DFT results

Task: estimate the r2SCAN result for La2O2S in No. 194 (at 600 kelvin).
Answer: phonon frequency at 50% of cumulative κ_lat (grain size 100 nm) 76 cm^-1 and phonon frequency at 90% of cumulative κ_lat (grain size 100 nm) 158 cm^-1